Task: estimate the LAK on r²SCAN geometries result for an In atom (bonded to 6 O; 3.62 Å from the defect) at interstitial H (charge -1; as H on metal; nearest metals Ga at 1.7 Å, Zn at 1.7 Å, Ga at 2.5 Å, In at 3.5 Å and In at 3.6 Å) in amorphous multicomponent oxide with In, Ga and Zn cations in a mole ratio of 2:3:1 (remark: such values missed their lab check, which had only other elements; a learned potential made the glass; usually not the lowest form at this charge; includes a lasting rearrangement of the glass; the sign means little, as η is near 1).
Answer: ¹¹⁵In C_Q 184 MHz

Q: What does HSE06 on r²SCAN geometries give for an In atom (bonded to 6 O at 2.12 to 2.53 Å) in amorphous multicomponent oxide with In, Ga and Zn cations in a mole ratio of 3:1:1 (undefected host, quenched structure no. 7) (remark: such values missed their lab check, which had only other elements; a learned potential made the glass)?
A: The ¹¹⁵In C_Q is 227 MHz.

Q: What does HSE06 on r²SCAN geometries give for an In atom (with a share of the trapped electrons; neighbours O at 2.07, 2.19, 2.39, 2.43 and 2.49 Å; nearest metal Ga at 2.71 Å; 2.65 Å from the defect) at interstitial H (charge -1; as a hydroxyl; nearest metals Ga at 2.3 Å, Ga at 2.4 Å, In at 2.6 Å, In at 2.8 Å and Ga at 3.0 Å) in amorphous In-Ga mixed oxide with a molar In-to-Ga ratio of 2:1 (remark: such values missed their lab check, which had only other elements; a learned potential made the glass; it may ionize in a larger cell; metals trap two of the electrons, and in HSE06 such forms are almost never as stable as charge +1; includes a lasting rearrangement of the glass)?
A: The ¹¹⁵In C_Q is -433 MHz and the asymmetry η_Q of the quadrupole coupling tensor is 0.79.

Q: What does HSE06 on r²SCAN geometries give for an In atom (bonded to 5 O at 2.08 to 2.19 Å) in amorphous In-Zn mixed oxide with a molar In-to-Zn ratio of 2:1 (undefected host, quenched structure no. 5) (remark: such values missed their lab check, which had only other elements; a learned potential made the glass; the sign means little, as η is near 1)?
A: The ¹¹⁵In C_Q is -162 MHz.

Task: estimate the LAK on r²SCAN geometries result for an In atom (bonded to 6 O; 3.51 Å from the defect) at an O vacancy (charge +2; the missing O was bonded to 3 In; nearest metals In at 2.7 Å, In at 2.7 Å, Ga at 2.8 Å, In at 2.9 Å and In at 3.2 Å) in amorphous In-Ga oxide (In:Ga = 1:1) (remark: such values missed their lab check, which had only other elements; a learned potential made the glass).
Answer: ¹¹⁵In C_Q 250 MHz

Q: What does DFT-r2SCAN give for an In atom (with a share of the trapped electrons; neighbours O at 2.06, 2.24, 2.24 and 2.38 Å; nearest metal In at 3.19 Å; 3.72 Å from the defect) at interstitial H (charge -1; as a hydroxyl; nearest metals In at 2.6 Å, In at 2.7 Å, In at 2.7 Å, In at 2.8 Å and In at 2.9 Å) in amorphous In2O3 (remark: such values missed their lab check, which had only other elements; a learned potential made the glass; it may ionize in a larger cell; metals trap two of the electrons, and in HSE06 such forms are almost never as stable as charge +1; includes a lasting rearrangement of the glass)?
A: The ¹¹⁵In C_Q is -286 MHz and the asymmetry η_Q of the quadrupole coupling tensor is 0.36.

Q: What does LAK on r²SCAN geometries give for an In atom (bonded to 5 O; to 6 O without the defect; 2.21 Å from the defect) at an O vacancy (charge 0; the missing O was bonded to 1 In, 1 Ga and 2 Zn; nearest metals Zn at 1.6 Å, Zn at 1.7 Å, In at 2.2 Å, Ga at 2.4 Å and Zn at 2.8 Å) in amorphous multicomponent oxide with In, Ga and Zn cations in a mole ratio of 1:3:6 (remark: such values missed their lab check, which had only other elements; a learned potential made the glass)?
A: The ¹¹⁵In C_Q is -273 MHz.

Task: estimate the LAK on r²SCAN geometries result for an In atom (bonded to 5 O and 1 H; to 6 O without the defect; 2.25 Å from the defect) at an O vacancy with one H 3.4 Å away (charge -1; as H on metal; the missing O was bonded to 3 In and 1 Ga; the metals nearest to the vacant site are Ga at 1.5 Å, Zn at 1.9 Å, Ga at 2.2 Å, Zn at 3.2 Å and Ga at 3.3 Å) in non-crystalline InGaZnO4 (remark: such values missed their lab check, which had only other elements; a learned potential made the glass; metals trap two of the electrons, and in HSE06 such forms are almost never as stable as charge +1).
Answer: ¹¹⁵In C_Q 84 MHz

Task: estimate the LAK on r²SCAN geometries result for an In atom (bonded to 6 O; 3.07 Å from the defect) at an O vacancy holding two H (charge +2; as one H on metal and a hydroxyl; the missing O was bonded to 3 Ga; nearest metals Ga at 1.8 Å, Ga at 2.3 Å, Ga at 2.7 Å, Ga at 3.0 Å and Ga at 3.0 Å) in amorphous In-Ga mixed oxide with a molar In-to-Ga ratio of 1:2 (remark: such values missed their lab check, which had only other elements; a learned potential made the glass).
Answer: ¹¹⁵In C_Q 316 MHz

Q: What does HSE06 on r²SCAN geometries give for an In atom (bonded to 6 O at 2.08 to 2.25 Å) in amorphous In-Ga mixed oxide with a molar In-to-Ga ratio of 3:1 (undefected host, quenched structure no. 7) (remark: such values missed their lab check, which had only other elements; a learned potential made the glass)?
A: The ¹¹⁵In C_Q is 149 MHz.

Q: What does HSE06 on r²SCAN geometries give for an In atom (bonded to 5 O; to 6 O without the defect; 2.34 Å from the defect) at an O vacancy (charge +2; the missing O was bonded to 4 In; nearest metals In at 2.3 Å, In at 2.4 Å, In at 2.6 Å, In at 2.7 Å and Ga at 3.3 Å) in amorphous In-Ga-Zn oxide (In:Ga:Zn = 3:2:1) (remark: such values missed their lab check, which had only other elements; a learned potential made the glass; the structure isn't a minimum in HSE06)?
A: The ¹¹⁵In C_Q is 78 MHz.

Task: estimate the DFT-r2SCAN result for an In atom (bonded to 5 O; 3.39 Å from the defect) at an O vacancy (charge +2; the missing O was bonded to 1 In and 3 Zn; nearest metals Zn at 1.8 Å, In at 2.5 Å, Zn at 2.5 Å, Zn at 2.6 Å and In at 3.3 Å) in amorphous In-Zn oxide (In:Zn = 1:2) (remark: such values missed their lab check, which had only other elements; a learned potential made the glass; includes a lasting rearrangement of the glass).
Answer: ¹¹⁵In C_Q 242 MHz and asymmetry η_Q of the quadrupole coupling tensor 0.43

Task: estimate the DFT-r2SCAN result for an In atom (bonded to 5 O at 2.07 to 2.16 Å) in amorphous In-Zn mixed oxide with a molar In-to-Zn ratio of 5:1 (undefected host, quenched structure no. 3) (remark: such values missed their lab check, which had only other elements; a learned potential made the glass).
Answer: ¹¹⁵In C_Q 246 MHz and asymmetry η_Q of the quadrupole coupling tensor 0.07

Q: What does DFT-r2SCAN give for an In atom (bonded to 6 O at 2.09 to 2.26 Å) in amorphous multicomponent oxide with In, Ga and Zn cations in a mole ratio of 4:1:1 (undefected host, quenched structure no. 6) (remark: such values missed their lab check, which had only other elements; a learned potential made the glass; the sign means little, as η is near 1)?
A: The ¹¹⁵In C_Q is -141 MHz and the asymmetry η_Q of the quadrupole coupling tensor is 0.96.

Q: What does LAK on r²SCAN geometries give for an In atom (bonded to 6 O; 3.79 Å from the defect) at an O vacancy holding one H (charge -1; as H on metal; the missing O was bonded to 1 In, 1 Ga and 2 Zn; nearest metals Zn at 1.6 Å, Ga at 1.7 Å, Zn at 2.0 Å, In at 2.6 Å and Zn at 3.2 Å) in amorphous In-Ga-Zn oxide (In:Ga:Zn = 4:2:3) (remark: such values missed their lab check, which had only other elements; a learned potential made the glass; it may ionize in a larger cell; metals trap two of the electrons, and in HSE06 such forms are almost never as stable as charge +1)?
A: The ¹¹⁵In C_Q is -188 MHz.

Q: What does DFT-r2SCAN give for an In atom (neighbours O at 2.12, 2.17, 2.18 and 2.20 Å; H at 1.86 Å; nearest metal Zn at 3.17 Å; 1.86 Å from the defect) at an O vacancy with one H 2.0 Å away (charge -1; as H on metal; the missing O was bonded to 1 In, 1 Ga and 1 Zn; the metals nearest to the vacant site are Zn at 1.6 Å, Ga at 1.7 Å, In at 2.3 Å, Zn at 3.4 Å and In at 3.4 Å) in amorphous multicomponent oxide with In, Ga and Zn cations in a mole ratio of 5:1:6 (remark: such values missed their lab check, which had only other elements; a learned potential made the glass; it may ionize in a larger cell; metals trap two of the electrons, and in HSE06 such forms are almost never as stable as charge +1)?
A: The ¹¹⁵In C_Q is 166 MHz and the asymmetry η_Q of the quadrupole coupling tensor is 0.80.